Computed values

SnSi3GeO9 (space group C2) by MACE-MPA-0 (machine-learned potential) -> formation energy -2.44 eV/atom
Sr2SbBr (space group I4_1/amd, no. 141) by r2SCAN -> formation energy -1.79 eV/atom
Ba3SrAu2O4Br2 (space group Cm, no. 8), in the Ba3SrAu2O4I2 lattice by PBEsol -> lowest optical phonon at the zone centre (negative if imaginary) 38.00 cm⁻¹, mean electronic relative permittivity 3.823, long-wavelength refractive index (mean over directions) 1.955
In2Ga3AlP6 (indium gallium aluminum phosphide) (space group Pmm2, no. 25) by PET-MAD-S 1.6 (machine-learned potential) (remark: without LO-TO splitting) -> highest zone-center phonon 434 cm-1
Li2O (lithium oxide) (space group Pnma, no. 62) by r²SCAN+D4 -> computed band gap 6.67 eV [experimental value: Li2O (Fm-3m): band gap 8.0 eV (single crystal)]
CdZrNi2 (space group P4/mmm) by r2SCAN -> resistivity times mean free path, ρλ (in the basal plane) 10.73 10⁻¹⁶ Ω m², resistivity times mean free path, ρλ (along c) 8.951 10⁻¹⁶ Ω m²
K2GeH6 (space group Fm-3m) by PBEsol -> electron effective mass 0.39 m_e
In-Au-Bi compound InAu2Bi (space group Pm, no. 6), under an applied pressure of 8 GPa by TM -> computed band gap 0.00 eV
Ce4Mn4SiGe3 (space group I4mm, no. 107), under an applied pressure of 20 GPa by MACE-MPA-0 (machine-learned potential) (remark: without LO-TO splitting) -> highest zone-center phonon 413 cm-1
Mo2InGaO6 (molybdenum indium gallium oxide) (space group Pm, no. 6) by PBEsol -> longitudinal speed of sound in a polycrystal 4.573 km/s, transverse speed of sound in a polycrystal 2.267 km/s, elastic Debye temperature 322.7 K
BaSrLa2Pt8 (space group Immm) by HSE06 -> volume 24.0 Å³/atom
Ti3Au2NiGaAl2 (space group Amm2, no. 38) by LDA -> computed band gap 0.00 eV
NiAgTe (space group F-43m), on the lattice of NiCuTe by WC -> magnetic moment 0.00 μB/atom
Nb-Zn-Ga compound Nb2ZnGa5 (space group Cmmm, no. 65) by HSE06 -> lowest optical phonon at the zone centre (negative if imaginary) 85.35 cm⁻¹
Cd3Se2Te (space group Imm2, no. 44) by HSE06 -> density 5.562 g/cm³, mean distance to the nearest neighbour 2.688 Å, lattice constant a 4.446 Å, lattice constant b 13.34 Å, lattice constant c 6.272 Å, mean distance from the Cd site to its 4 nearest neighbours 2.722 Å
CdHgZnS3 (cadmium mercury zinc sulfide) (space group Imm2, no. 44) by LDA -> electron effective mass 0.07 m_e